rev-vdW-DF2 predicts that AlH(CH3) adsorbed on the Al-terminated Al3Ti(110) surface pre-covered by 17.9 Ti nm⁻² (1.4 nm² of surface per periodic cell) (remark: the program warned about an electronic state) has an adsorption-induced work function change of -0.07 eV and an ω_max of the adsorbate (harmonic) of 2909 1/cm.
r2SCAN+rVV10 gives MoCl5 adsorbed on bare Al(111) (coverage 0.91 per nm², intact) a work function change upon adsorption of 1.31 eV and a magnitude of the net Hirshfeld spin moment on the adsorbate of 2.85 Bohr magnetons.
rev-vdW-DF2 gives atomic C adsorbed on Si-terminated HfSi(210) (axes b < c < a) (remark: the surface itself rearranges) a work function change upon adsorption at one adsorbate per 1.07 nm² of -0.05 eV.